{"formula": "Sc6ZnSb2 (scandium zinc antimonide)", "sg": "P-62m", "xc": "r2SCAN", "B_0 [GPa]": 73}
{"formula": "Ti2PdN (titanium palladium nitride)", "sg": "P63/mmc", "xc": "r2SCAN", "bare intraband plasma frequency ħω_p [eV]": 3.97, "unscreened plasma energy (minimum over polarisation directions) [eV]": 3.56, "lowest bulk plasmon energy [eV]": 11.69, "plasmonic quality factor −ε_1/ε_2 at 633 nm": 0.31, "total solar absorptance of an opaque surface [%]": 41, "T_vis of a 10 nm film [%]": 29}